DFT results

Task: estimate the r²SCAN with HSE06 band edges result for a Sr atom occupying an Ag lattice site in wurtz-kesterite Ag2ZnSiS4 (2a site, fractional coordinates 0, 0.15, 0, growth limit where the defect forms most readily).
Answer: formation energy at the VBM for charge state +1 -0.25 eV and formation energy at the VBM for charge state 0 2.66 eV